Relaxed structures from a DFT study of the reaction Al(C2H5)3* → Al(C2H5)2* + C2H5* on Al-terminated Al3Ta(110) precovered with 5.0 C2H5 per nm²

They can include metastable forms and reference structures, such as a clean host or a free molecule. Learned potentials proposed many of the starting structures, and made any amorphous part.

A slab (Al66C14H35Ta18), relaxed in rev-vdW-DF2 with the first 48 atoms held:
133
Lattice="10.8783 0 0 -2.7196 12.8247 0 0 0 27.5" pbc="T T F"
Al 1.36 2.138 6
Al 4.079 2.138 6
Al 6.799 2.138 6
Al 9.518 2.138 6
Al -1.36 6.412 6
Al 1.36 6.412 6
Al 4.079 6.412 6
Al 6.799 6.412 6
Al -1.36 10.687 6
Al 1.36 10.687 6
Al 4.079 10.687 6
Al 6.799 10.687 6
Al 0 0 7.36
Ta 2.72 0 7.36
Al 5.439 0 7.36
Ta 8.159 0 7.36
Ta 0 4.275 7.36
Al 2.72 4.275 7.36
Ta 5.439 4.275 7.36
Al 8.159 4.275 7.36
Al 0 8.55 7.36
Ta 2.72 8.55 7.36
Al 5.439 8.55 7.36
Ta 8.159 8.55 7.36
Al 1.36 2.138 8.72
Al 4.079 2.138 8.72
Al 6.799 2.138 8.72
Al 9.518 2.138 8.72
Al -1.36 6.412 8.72
Al 1.36 6.412 8.72
Al 4.079 6.412 8.72
Al 6.799 6.412 8.72
Al -1.36 10.687 8.72
Al 1.36 10.687 8.72
Al 4.079 10.687 8.72
Al 6.799 10.687 8.72
Ta 0 0 10.079
Al 2.72 0 10.079
Ta 5.439 0 10.079
Al 8.159 0 10.079
Al 0 4.275 10.079
Ta 2.72 4.275 10.079
Al 5.439 4.275 10.079
Ta 8.159 4.275 10.079
Ta 0 8.55 10.079
Al 2.72 8.55 10.079
Ta 5.439 8.55 10.079
Al 8.159 8.55 10.079
Al 1.363 2.151 11.399
Al 4.064 2.163 11.403
Al 6.811 6.401 11.396
Al 9.511 6.388 11.401
Al -1.357 10.682 11.371
Al 1.365 10.686 11.403
Al 4.076 10.693 11.389
Al 6.784 2.13 11.481
Al 9.528 2.114 11.483
Al 1.352 6.42 11.473
Al 4.1 6.436 11.479
Al 6.79 10.687 11.48
Ta 0.002 4.257 12.744
Ta 5.439 4.296 12.745
Ta 8.181 8.572 12.713
Ta -0.007 12.8 12.719
Ta 5.413 12.808 12.736
Ta 2.724 8.564 12.751
Al 5.419 0.062 13.004
Al 8.16 4.082 13.026
Al 2.72 4.455 13.012
Al 0.004 8.483 13
Al 5.473 8.565 12.985
Al 8.141 12.821 12.989
Al 1.419 2.214 14.045
Al 6.874 6.349 14.043
Al 9.484 6.333 14.038
Al -1.333 10.667 13.974
Al 1.368 10.675 14.019
Al 4.058 10.717 13.989
Al 4.032 2.211 14.054
Al 1.312 6.456 14.349
Al 4.138 6.482 14.335
Al 6.79 10.709 14.336
Al 9.561 2.042 14.361
Al 6.746 2.08 14.352
C 2.786 2.198 15.836
C 8.212 6.371 15.823
H 5.315 7.914 16.034
H -0.137 0.656 16.108
H 3.542 1.435 16.127
H 1.865 1.633 16.113
H 7.328 6.982 16.118
H 9.012 7.097 16.093
C 4.493 7.195 16.222
C 9.945 1.411 16.267
H 5.259 0.061 16.39
C 6.503 1.878 16.371
H 2.109 4.17 16.448
H 9.226 4.549 16.416
C 1.083 6.675 16.366
H -0.115 8.521 16.36
C 6.806 10.578 16.359
H 3.865 3.974 16.459
H 7.464 4.434 16.471
H 3.631 7.837 16.467
H 9.066 0.811 16.556
H 1.613 8.788 16.59
H 6.139 9.736 16.621
H 4.266 12.576 16.562
H 5.709 2.576 16.691
C 2.917 3.461 16.676
C 8.311 5.106 16.665
H 0.281 5.987 16.689
H 8.672 9.483 16.71
H 6.306 11.484 16.738
C 6.186 0.456 16.843
C 0.787 8.1 16.839
H -2.035 11.245 16.831
H 7.422 2.234 16.865
H 1.999 6.309 16.857
C 8.162 10.401 17.047
H 0.151 3.148 17.091
H 5.564 5.5 17.134
C 10.338 2.35 17.41
C 4.852 6.296 17.407
H 8.33 5.325 17.746
H 9.458 2.849 17.839
H 2.886 3.249 17.759
H 3.963 5.797 17.818
H 6.065 0.396 17.939
H 0.632 8.156 17.931
H 8.074 10.339 18.146
H -0.05 1.806 18.236
H 5.306 6.871 18.232
